{"compound": "monoclinic BaSr₂RuO₆", "space_group": "P2₁/c", "method": "r²SCAN", "shortest Ru–O bond length [Å]": 1.92, "shortest Sr–O bond length [Å]": 2.46, "shortest Ba–O bond length [Å]": 2.52}